First-principles data

[SevenNet-0+D3(BJ) (machine-learned potential)] orthorhombic tridymite (SiO₂) [C222₁], (110) slab, 13.2 Å film: surface energy = 1.9 J m-2; vs experiment: SiO2 (phase not stated): mean surface energy 0.307 J/m² (silica)
[rev-vdW-DF2] NbMoC₂ (niobium molybdenum carbide) [P-3m1], neutral carbon self-interstitial, 36-atom cell, from the pure elements (remark: doubtful: it includes the strain energy of another functional's geometry): E_f = 1.8 eV
[r2SCAN meta-GGA] Ag₂ZnSnS₄ (silver zinc tin sulfide) [Pmn2₁], antimony atom occupying a sulfur lattice site (site 1 of 3), 1 in 16: lattice parameter along the a axis = 7.862 Å, lattice parameter b = 7.219 Å, c-axis length = 6.625 Å, average distance from the impurity site to the 4 nearest atoms = 2.706 Å, lattice volume change on a per-atom basis = 2.317 %
[DFT (PBE)] Sc₃InN₄ (scandium indium nitride) [R-3m], (11-20) slab, 4.9 Å film: workfunction = 4.0 eV